Bi$_{2}$Ge$_{3}$Te$_{6}$ (R$\bar{3}$m); r2SCAN+D4; incompressibility: 34 GPa
RbAcSiO$_{4}$ (Pnma); r2SCAN meta-GGA; incompressibility: 92 GPa
YScMg14 (Amm2); r2SCAN meta-GGA; incompressibility: 42 GPa
NaPt (P$\bar{6}$m2); r2SCAN meta-GGA; incompressibility: 103 GPa
Er3RhB4 (P-6m2); r2SCAN meta-GGA; incompressibility: 148 GPa
Y3Ni (Pnma); r2SCAN meta-GGA; incompressibility: 52 GPa
Hf3NiAu2Al2Sn (Imm2); DFT (PBEsol); incompressibility: 134 GPa
CuGaSiTe4 (I-4); r2SCAN+rVV10; incompressibility: 43 GPa
GaAlF$_{6}$ (R$\bar{3}$); r2SCAN meta-GGA; incompressibility: 45 GPa
ZnGa$_{2}$Cl$_{4}$ (P2$_{1}$/c); r2SCAN+rVV10; incompressibility: 11 GPa
Lu$_{3}$RhZn$_{2}$N (Fd$\bar{3}$m); DFT (PBEsol); incompressibility: 123 GPa
NaLi$_{2}$In$_{3}$Rh$_{4}$F$_{24}$ (R$\bar{3}$); r2SCAN meta-GGA; incompressibility: 44 GPa
ZrGa2-type TiAl$_{2}$; r2SCAN meta-GGA; incompressibility: 118 GPa
3C-silicon carbide (F$\bar{4}$3m); r2SCAN meta-GGA; incompressibility: 227 GPa; vs lab value: bulk modulus = 210 GPa (cubic, 293 K, polycrystal average from single-crystal data)
LaGaSb$_{2}$ (Cmcm); r2SCAN+rVV10; incompressibility: 60 GPa
Ag$_{2}$Al$_{2}$Te$_{3}$S (C2); r2SCAN+rVV10; incompressibility: 52 GPa
LuMg2Rh2 (I4/mmm); r2SCAN meta-GGA; incompressibility: 90 GPa
HgZnGa3As3Se2 (Pca21); r2SCAN+rVV10; incompressibility: 67 GPa
HfNb4Si2Sb (C2/m); r2SCAN meta-GGA; incompressibility: 176 GPa
Cs2Hf11TaTe8 (Cmmm); r2SCAN+rVV10; incompressibility: 46 GPa
PbCdTeO$_{6}$ (P$\bar{3}$1c); r2SCAN meta-GGA; incompressibility: 115 GPa
Na$_{4}$MgCl$_{6}$ (R$\bar{3}$c); r2SCAN meta-GGA; incompressibility: 22 GPa
Ti$_{21}$Mo$_{7}$N$_{30}$ (P$\bar{3}$1m); r2SCAN meta-GGA; incompressibility: 271 GPa
vanadyl sulfate (Cc); r2SCAN+U+rVV10; incompressibility: 83 GPa